Computed values

We ran r2SCAN+rVV10 on the etch step (*As)2(*AsCl)InCl → the surface without it + InCl(g) (InCl leaving; once the site has reacted with 1 Cl2) on clean InAs(110) (1.57 nm² cell) (remark: not checked against measurements; it's only for a move to another site; other bonds change too) and found that its ΔE to the adsorbed final state, prior to desorption is 1.49 eV.

When a surface N atom (bonded to 2 H and 3 Ti; donating an H bond to Cl, donating an H bond to N; 0.2 Å above the adsorbate-free surface's top heavy atom) beside intact adsorbed AlCl3 on NH/TiN(111) (1 ML, bulk-continuation N sites) (coverage 1.08 per nm²) is calculated with r2SCAN ΔSCF on r2SCAN+rVV10 geometries (remark: its lab check passed, but had no case like this; an idealized termination; a bond of the surface opens), the BE(N 1s) relative to the Fermi edge with single-line experimental calibration is 398.02 eV, the N 1s chemical shift referenced to the substrate's own N 1s line is 0.80 eV, the initial-state contribution to the substrate-referenced nitrogen 1s binding-energy shift is -0.36 eV and the final-state contribution to the N 1s core-level shift relative to the substrate peak is 1.16 eV.

When atomic boron adsorbed as a layer on Ir(100) (1.19 nm² cell) is calculated with rev-vdW-DF2 (remark: the surface itself rearranges; may be far too high, as forms that rebuild the surface were set aside), the work function for an areal density of 19.3 adsorbates per nm² is 5.06 eV and the average net Bader charge on each adsorbate at 19.3 nm^-2 is 0.33 e.

When one impact of a neutral 50 eV Ar atom on (100)-oriented Si slab with a 2×1 reconstruction and every dimer atom singly terminated by F (incident at 55° from the normal, on a line that passes 1.84 Å from F 1.5 Å above the top and 1.23 Å from F 1.5 Å above the top, slab at 0 K, at the moment of the greatest force on the projectile) is calculated with r2SCAN molecular dynamics (remark: one trajectory, not a mean), the force on the incident particle is 30.9 eV/Å, the projectile distance to the closest silicon atom is 1.60 angstrom, the projectile depth coordinate measured from the host's highest atom (positive into the solid) is -0.56 angstrom and the kinetic energy E_kin of the bombarding particle is 23.60 eV.